First-principles data

crystal, symmetry, system, functional, remark, formation energy [eV]
GeSc4Se2Te, #10, "neutral V_Sc (next to 2 Ge, 3 Se and 1 Te), relative to the pure elements, supercell of 32 atoms", SOGGA11, doubtful: it includes the strain energy of another functional's geometry, 2.97